Simulation summary

When Li3Pt4Al in No. 229 (spin-orbit: if heavy) is calculated with the bands' velocities (r2SCAN, with PBEsol's spin-orbit correction), the Drude plasma energy at the r2SCAN level, with any correction for the spin-orbit interaction is 6.55 eV.
When YSbSe in No. 129 (spin-orbit: if heavy) is calculated with the bands' velocities (r2SCAN, with PBEsol's spin-orbit correction), the Drude plasma energy at the r2SCAN level, with any correction for the spin-orbit interaction is 4.43 eV.
We ran the bands' velocities (r2SCAN, with PBEsol's spin-orbit correction) on LiAu7 in Fm-3m (spin-orbit: if heavy) and found that its Drude plasma energy at the r2SCAN level, with any correction for the spin-orbit interaction is 7.05 eV.
When Hf4BN3 in Pm-3m (spin-orbit: if heavy) is calculated with the bands' velocities (r2SCAN, with PBEsol's spin-orbit correction), the Drude plasma energy at the r2SCAN level, with any correction for the spin-orbit interaction is 5.65 eV.
We ran the bands' velocities (r2SCAN, with PBEsol's spin-orbit correction) on Cu3Au-type PtCu3 (spin-orbit: if heavy) and found that its Drude plasma energy at the r2SCAN level, with any correction for the spin-orbit interaction is 6.46 eV.
We ran the bands' velocities (r2SCAN, with PBEsol's spin-orbit correction) on Ta3B8 in No. 191 (spin-orbit: if heavy) and found that its Drude plasma energy at the r2SCAN level, with any correction for the spin-orbit interaction is 4.54 eV.
When SrSc3Te6 in C2/m (spin-orbit: if heavy) is calculated with the bands' velocities (r2SCAN, with PBEsol's spin-orbit correction), the Drude plasma energy at the r2SCAN level, with any correction for the spin-orbit interaction is 2.04 eV.
When Sc3Sb2Te in No. 63 (spin-orbit: if heavy) is calculated with the bands' velocities (r2SCAN, with PBEsol's spin-orbit correction), the Drude plasma energy at the r2SCAN level, with any correction for the spin-orbit interaction is 3.02 eV.
We ran the bands' velocities (r2SCAN, with PBEsol's spin-orbit correction) on Pt5Te6 in No. 166 (spin-orbit: if heavy) and found that its Drude plasma energy at the r2SCAN level, with any correction for the spin-orbit interaction is 3.82 eV.
When Hf4ZrAl3C7 in No. 156 (spin-orbit: if heavy) is calculated with the bands' velocities (r2SCAN, with PBEsol's spin-orbit correction), the Drude plasma energy at the r2SCAN level, with any correction for the spin-orbit interaction is 2.94 eV.
When SrW4C4 in No. 87 (spin-orbit: if heavy) is calculated with the bands' velocities (r2SCAN, with PBEsol's spin-orbit correction), the Drude plasma energy at the r2SCAN level, with any correction for the spin-orbit interaction is 2.92 eV.
We ran the bands' velocities (r2SCAN, with PBEsol's spin-orbit correction) on HfZrN2 in P63/mmc (spin-orbit: if heavy) and found that its Drude plasma energy at the r2SCAN level, with any correction for the spin-orbit interaction is 1.67 eV.